Calculated properties

*MoOCl4 → *MoOCl3 + *Cl on NH*-precovered Mo(110), 10.7 NH* nm⁻², 1.12 nm² surface supercell by rev-vdW-DF2 (remark: this method missed its lab check on clean surfaces' barriers; the layer rearranges into a higher form than its reference, and a lower one may exist) → barrier height from the adsorbed reactant to the transition state 0.24 eV, apparent activation energy relative to the gas-phase reactant -3.15 eV
adatom of carbon on the (111)-oriented rhodium surface, carbon in the energetically favored site, area density 1.8 nm⁻² by r2SCAN+rVV10 on rescaled rev-vdW-DF2 geometries (remark: the same calculation in rev-vdW-DF2 missed its lab check on pure metals; the slab may have a lower magnetic state) → ΔE_ads(C) vs. CH4(g) − 2 H2(g) (< 0 exothermic) 1.48 eV
AlB2-type magnesium diboride in P6/mmm, #191 by r2SCAN + Boltzmann transport (remark: this method missed its lab check) → a-axis phonon-limited resistivity at 673 K 24.3 micro-ohm cm, electrical resistivity due to phonon scattering at 673 K, current along c 22.5 micro-ohm cm, direction-averaged phonon-limited resistivity at 673 K 23.7 micro-ohm cm
ZrCl4 on a single free h-BN sheet, intact molecule, surface coverage 0.74 nm^-2 by rev-vdW-DF2//r2SCAN+rVV10 (remark: not checked against measurements) → adsorption energy E_ads (negative = exothermic) -0.38 eV
CrB-type ScSi in Cmcm, r2SCAN structure, axes c < a < b by LAK + Boltzmann transport with a constant mean free path (remark: not checked against measurements) → Δρ⊥/ρ0 (orbital, averaged over three axes, Bλ = 100 T·nm) 0.63 %, Δρ⊥/ρ0 (orbital, averaged over three axes, Bλ = 1000 T·nm) 27 %, longitudinal orbital MR ratio [ρ(B) − ρ(0)]/ρ(0) at Bℓ = 100 T nm, three-axis mean 0.36 %, longitudinal orbital MR ratio [ρ(B) − ρ(0)]/ρ(0) at Bℓ = 1000 T nm, three-axis mean 15 %
CoSi2 (cobalt disilicide) in Fm-3m, #225, freestanding 1.13-nm-thick (110)-oriented thin film, number of atomic layers: 6, T: 300 K, transport axis: [1-10] by PBEsol on rescaled r2SCAN geometries (remark: not checked against measurements) → Sharvin conductance per unit width with EF shifted by -0.2 eV 8.49 G₀/nm, Sharvin conductance per unit width with EF shifted by -0.1 eV 8.15 G₀/nm, Sharvin conductance per unit width with EF shifted by +0.1 eV 10.7 G₀/nm, Sharvin conductance per unit width with EF shifted by +0.2 eV 10.9 G₀/nm
CH2CHC adsorbed on the Si-terminated Mo3Si(110) surface by rev-vdW-DF2 → net Bader charge of the adsorbate -1.84 e, adsorbate-induced work function change, one adsorbate per 1.35 nm² -0.20 eV, highest unscaled harmonic adsorbate frequency ω_max 3003 1/cm
Pca2₁ HfO2 with Gd on 6.25% and Ta on 6.25% of the cation sites, unstressed, a single quasi-random Hf28Gd2Ta2O64 supercell, uniform P reversal in which polar and spacer layers trade places by PBEsol (remark: the same calculation in r2SCAN+rVV10 missed its lab check; another path to the same state is lower; real films switch at far lower fields) → intrinsic coercive field from the maximum slope of the switching path, forward 14.2 MV/cm, intrinsic coercive field from the maximum slope of the switching path, backward 14.6 MV/cm